Calculated properties

When TiO2 (space group P3_121, trigonal) is calculated with PBEsol, the lattice constant a is 5.708 Å, the lattice constant c is 6.269 Å, the density is 2.249 g/cm³, the mean distance to the nearest neighbour is 1.807 Å and the shortest distance between two atoms is 1.807 Å. Experiment gives TiO2 (rutile, P42/mnm) a density of 4260 kg/m³ (298 K).
When the (11-20) surface of YAuGe (space group P63mc) (4.5 Å film) is calculated with PBE, the mean distance to the nearest neighbour is 2.781 Å, the distance between the film's outermost nuclei is 2.537 Å and the shortest distance between two atoms is 2.702 Å.
We ran PBEsol on CsRbPdCl6 (space group F-43m, cubic) and found that its volume is 27.9 Å³ per atom.
When Hf2CrN3(10-10) (space group P-3m1, trigonal) (t_film = 8.2 Å) is calculated with RPBE, the computed band gap is 0.00 eV.
We ran PBE on ZrN(10-10) (space group P6_3/mmc, hexagonal) (t_film = 11.1 Å) and found that its density of states within about 0.2 eV of the Fermi level is 0.403 states/eV per atom.
We ran PBE+D3(BJ) on a neutral O vacancy (next to 2 Cu and 2 Sn) in CuSn3O4 (space group Pmm2) (32-atom cell) and found that its mean outward shift of the defect site's first shell of neighbours is -0.045 Å and its largest shift of a host atom is 0.143 Å.
When SrCuNiAs2 (space group F222) is calculated with PBE, the density is 6.387 g/cm³, the mean distance to the nearest neighbour is 2.605 Å, the mean distance from Ni to its 4 nearest neighbours is 2.435 Å and the mean distance from Cu to its 4 nearest neighbours is 2.435 Å.
We ran PBE on a sheet of HfTiS2Se2 (space group P2/m, monoclinic) (1L) and found that its work function is 5.43 eV.
We ran PBEsol on KTlCl2(10-10) (space group P-3m1, trigonal) (t_film = 15.0 Å) and found that its ionization energy is 6.09 eV.
We ran PBEsol+D3 on Ga2Te3(010) (space group Cc, monoclinic) (t_film = 6.4 Å) and found that its ionization energy is 5.01 eV.
When Cd2HgF6 (space group Immm, orthorhombic) is calculated with PET-MAD-S 1.6 (machine-learned potential), the bulk modulus is 109 GPa.
When V_Ge (q = 0) (3-fold site) in SnSi4C3Ge2 (space group P3m1, trigonal) (supercell size: 30 atoms) is calculated with r2SCAN, the mean outward shift of the defect site's first shell of neighbours is -0.428 Å and the largest shift of a host atom is 0.464 Å.
When Ga3Al3N2P4 (space group Cm, monoclinic) is calculated with PBEsol (remark: doubtful: it includes the strain energy of another functional's geometry), the formation energy is -0.39 eV per atom.
When Ti_W (next to 2 Ge and 8 Si) in W2MoGe2Si4 (space group Fmm2, orthorhombic) (1/6 substitution) is calculated with r2SCAN, the density of states within about 0.4 eV of the Fermi level is 0.223 states/eV per atom.
We ran r2SCAN on baddeleyite-type HfO2(001) (t_film = 5.2 Å) and found that its ionization energy is 7.41 eV.
When a sheet of 3R-WS2 (5-layer slab) is calculated with PBE+D3(BJ), the mean distance to the nearest neighbour is 2.408 Å, the height between the outermost atoms is 27.37 Å and the mean spacing of the layers is 6.054 Å.
We ran r2SCAN on 4H-ZnS(11-20) (t_film = 7.6 Å) and found that its ionization energy is 6.44 eV. In experiments on ZnS (phase not stated), the ionisation energy is 7.6 eV.
When V_Cr (q = 0) in FeSi-type CrSi (supercell size: 32 atoms) is calculated with PW91, the density of states within about 0.4 eV of the Fermi level is 0.912 states/eV per atom.
When the (11-20) surface of SnGe3 (space group R3m) (8.5 Å film, hydrogen-capped) is calculated with r2SCAN, the electron affinity is 3.75 eV.
When CoB(100) (space group Pnma, orthorhombic) (t_film = 10.2 Å) is calculated with PBE (remark: doubtful: it includes the strain energy of another functional's geometry), the surface energy is 3.04 J/m².
We ran WC on the (11-20) surface of BeZn2S2Se (space group P3m1) (5.6 Å film) (remark: doubtful: it includes the strain energy of another functional's geometry) and found that its surface energy is 0.60 J/m².
When CdHfO3(001) (space group C2/m, monoclinic) (t_film = 14.1 Å) is calculated with PBE, the electron affinity is 3.60 eV.
When Ga2AsSb(11-20) (space group P3m1, trigonal) (t_film = 4.2 Å) is calculated with PBEsol, the ionization energy is 5.30 eV.
We ran LDA on ScBSe3 (space group I-4m2, tetragonal) (remark: without LO-TO splitting) and found that its highest zone-center phonon is 608 cm⁻¹.
We ran PET-MAD-S 1.6 (machine-learned potential) on V_C (q = 0) (next to 3 Ta and 3 Zr) in Zr2TaC3 (space group P-3m1, trigonal) (24-atom host supercell, chemical potentials taken from the elemental phases) and found that its formation energy is 1.40 eV.
When C_N (next to 2 Hf and 4 Ti) in HfTiN2 (space group P4/mmm, tetragonal) (6.25% C doping) is calculated with PBEsol, the density of states within about 0.4 eV of the Fermi level is 0.379 states/eV per atom.
When V_Ti (q = 0) (next to 8 Al, 2 Ta and 2 Ti) in TiTaAl2 (space group C2/m, monoclinic) (36-atom host supercell, chemical potentials taken from the elemental phases) is calculated with LDA, the formation energy is 2.30 eV.
When W2S3Se (space group P3m1, trigonal) is calculated with GFN1-xTB (tight binding), the computed widest gap near the Fermi level is 1.005 eV and the computed gap between filled and empty levels is 1.005 eV.
When gamma-GaSe is calculated with GLLB-SC, the electron effective mass is 0.15 electron masses. As measured, GaSe (phase not stated) has an electron mass of 0.5 m_e (in the basal plane, indirect-gap conduction band minimum).
We ran HSE06@PBE on Sn_Si (q = 0) in SnSi3Ge4 (space group P-43m, cubic) (supercell size: 32 atoms) and found that its computed widest gap near the Fermi level is 0.751 eV and its computed gap between filled and empty levels is 0.751 eV.
When Bi2O2IBr (space group Pmn21) is calculated with r2SCAN (remark: doubtful), the hole mass (harmonic mean over directions) is 1.491 m_e.
We ran optB86b-vdW on a neutral Al vacancy in Ti6AlTlN2 (space group Fm-3m) (40-atom cell, from the pure elements) (remark: doubtful: it includes the strain energy of another functional's geometry) and found that its formation energy is 2.79 eV.